Crystal	Symmetry	System	Theory	Remark	Isotropic ²⁹Si hyperfine parameter A_iso [MHz]	Axial component b of the ²⁹Si hyperfine tensor (A∥ = a + 2b) [MHz]
diamond cubic Si	Fd-3m, #227	Zn–B defect pair (Zn_{Si}–B_{Si}), charge 0, spin 1/2, about Cs symmetry, nucleus: Si with 4 Si at 2.36 to 2.37 Å, 3.81 Å from the atom with the most spin, mean of 2 alike, the higher in isotropic coupling's size of 2 such	PBEsol on HSE06 geometries	the ground state is unsure; probably depends on the cell's size; the isotropic part lacks core polarization	-7.56	-3.42